DFT results

compound	symmetry	case	functional	remark	highest phonon wavenumber at q = 0 (without LO–TO splitting) [1/cm]
CuHf2As3	P-4m2	-	rev-vdW-DF2	without LO-TO splitting	214
Ca2ZnTe3	P-3m1, no. 164	-	GGA-PBEsol	without LO-TO splitting	227
Ni2AuPb	Fm-3m, no. 225	-	BEEF-vdW	without LO-TO splitting	156
Ta8Hg	I4/mmm, no. 139	-	GGA-PBEsol	without LO-TO splitting	183
Sr4GeTeI2	P2/m, no. 10	ε_[100] = +3%, uniaxial	r²SCAN	without LO-TO splitting	162
BaCaGe4S10	P1, no. 1	-	r²SCAN	without LO-TO splitting	426
TiIrRhIn	I-4m2, no. 119	-1% (001) biaxial strain	GGA-PBEsol	without LO-TO splitting	250
Zn7Se6Te	R3m, no. 160	-	MACE-MPA-0 (machine-learned potential)	without LO-TO splitting	226
PdAuIn2	P4/mmm, no. 123	at 5 gigapascals	HSE	without LO-TO splitting	162
MgHgO2	R-3m	-	r²SCAN	without LO-TO splitting	682
LaTiNi2Ge2	P-3m1, no. 164	-	MACE-MPA-0 (machine-learned potential)	without LO-TO splitting	212
HfZrSi	P4/nmm, no. 129	in the unit cell of HfTiSi	GGA-PBEsol	without LO-TO splitting	406